DFT results

| Compound | Theory | Remark | Refractive index at 633 nm |
|---|---|---|---|
| a-(In₂O₃)₀.₄₇₁(SiO₂)₀.₄₄₁(MgO)₀.₀₈₈ | r2SCAN with HSE06's shift | a learned potential made the glass | 1.869 |